Calculated properties

Within harmonic transition-state theory on RPBE//rev-vdW-DF2, the dissociation of adsorbed SiBr$_2$N(CH$_3$)$_2$ into adsorbed N(CH$_3$)$_2$ and SiBr$_2$ on Si-terminated hexagonal MoSi$_2$(10$\bar{1}$1) (remark: the saddle has no imaginary mode on a rigid slab; the barrier may be too low, as DFT didn't follow the whole path) is found to have a log10 k$_f$(200 °C) in s⁻¹ of 9.1, a log10 k$_f$(300 °C) in s⁻¹ of 9.9, a log10 k$_f$(400 °C) in s⁻¹ of 10.4 and a log10(k$_{rev}$/s⁻¹) at 300 °C, per site at unit coverages of 5.6.

gaseous CoH(CO)3 (name: tricarbonylhydridocobalt) was studied in ωB97X-D3(BJ), where its zero-point energy E$_{ZP}$ equals 0.871 eV, its lowest harmonic vibrational frequency equals 26 cm^-1 and its ω$_{max}$ (harmonic) equals 2223 cm^-1.

The reaction C3H4F3S* → C3H3F3 + S* + H* at a full inhibitor layer of CF3C2H4SH (bound by CF3C2H4SH + NH2* → C3H4SF3* + NH3; 3.4 per nm²) on amorphous Si$_3$N$_4$ film surface with NH$_2$ and NH site densities of 4.3 and 4.3 nm⁻², respectively (1.16 nm² supercell) was studied in HSE06-D3(BJ)//r²SCAN+rVV10 (remark: r2SCAN+rVV10 missed its lab check on layers' densities and losses; its edge-sharing tetrahedra may be unusually reactive; one patch of a glass that a learned potential made; the slab has a lower form), where its activation energy equals 2.13 eV, its energy of reaction to the adsorbed products equals 1.20 eV, its ΔE$_r$ (gaseous product desorbed) equals 1.61 eV and its by-product desorption energy equals 0.42 eV.

An I atom (in H2ISi; bonded to Si, and to Si of the surface) of reacted SiH2I2 (split into H2ISi (on Si) and I (on Si)) on Si(100)-p(2×2) (clean, buckled dimers) (coverage = 0.85/nm2) was studied in PBEsol ΔSCF on r²SCAN+rVV10 geometries (remark: its lab check passed, but had no case like this; other products may be lower), where its I 3d5/2 binding energy (referenced to the vacuum level of the adsorbate-free surface, calibrated to one measured line) equals 625.70 eV.

Within r²SCAN+rVV10, magnesium- and titanium-codoped wurtzite Al$_{0.67}$Sc$_{0.33}$N, with 2.08% and 2.08% of cation sites occupied, respectively (zero stress, one Al$_{30}$Sc$_{16}$TiMgN$_{48}$ special quasirandom structure (SQS)) is found to have an ECN of Ti of 4.0, an average length of bonds to Ti of 1.948 Å, an ECN of N of 3.8 and an average length of bonds to N of 1.949 Å.

an adlayer of atomic C on Co/Si-terminated CoSi2(110) (1.21 nm² cell) was studied in rev-vdW-DF2 (remark: not checked against measurements), where its E$_f$ per adsorbate at 0.8 nm⁻² (average, referenced to CH$_4$(g) and H$_2$(g)) equals 2.22 eV and its E$_f$ per adsorbate at 2.5 nm⁻² (average, referenced to CH$_4$(g) and H$_2$(g)) equals 2.35 eV.

Within DFT-r2SCAN, an O atom (bonded to 2 In and 2 Ga; 3.29 Å from the defect) at an O vacancy holding one H (charge -1; as H on metal; the missing O was bonded to 3 In and 1 Ga; nearest metals Ga at 1.7 Å, In at 1.8 Å, In at 2.5 Å, Ga at 3.6 Å and Ga at 3.7 Å) in In-Ga-O in the amorphous phase (In:Ga at. ratio 1:1) (remark: such values missed their lab check; a learned potential made the glass; metals trap two of the electrons, and in HSE06 such forms are almost never as stable as charge +1) is found to have an oxygen-17 quadrupolar coupling C_Q of 2.50 MHz and an EFG asymmetry parameter η of 0.24.

The reaction Ru(EtCp)2 → Ru(EtCp)* + EtCp* (Ru(EtCp)2 = bis(ethylcyclopentadienyl)ruthenium) at a full inhibitor layer of 1-octanethiol (bound by OctSH → C8H17S* + ½ H2; 6.1 per nm²) on bare Cu(111) (1.48 nm² cell, gas at 10 Pa) was studied in transition-state theory on rev-vdW-DF2//r²SCAN+rVV10 (remark: not checked against measurements; from a constrained structure, not a true saddle; the final products' energy is unknown; the inhibitors move aside, over an unknown barrier; with estimated vibrations), where its log10 of net reaction events per site per second at 150 °C, disregarding competing reactions equals -148.4, its log10 of net reaction events per site per second at 250 °C, disregarding competing reactions equals -120.2 and its log10 of net reaction events per site per second at 350 °C, disregarding competing reactions equals -101.0.